MgZnO2 (Pmc21) with Ce on 6.25% of the Zn sites (1.3×10²¹ cm⁻³), ordered alloy, periodic array of neutral dopants, at the undoped r2SCAN lattice, no spin-orbit coupling; TASK on r2SCAN geometries (remark: not checked against measurements); retained spectral weight (unfolded band, Fermi surface): 73 %; Ce band character at E$_F$: 25 %; band weight on replaced host atom (undoped, at FS): 2.1 %
2H-WSe$_2$ (P63/mmc) with 12.5% of the W atoms replaced by V (2.0×10²¹ cm⁻³), bulk layered host at its undoped r2SCAN+rVV10 lattice constants, regularly spaced neutral dopants, without spin-orbit effects; LAK on r2SCAN+rVV10 geometries (remark: not checked against measurements; the band is ill-defined at some k-points); retained spectral weight (unfolded band, Fermi surface): 78 %; V band character at E$_F$: 26 %; band weight on replaced host atom (undoped, at FS): 9.3 %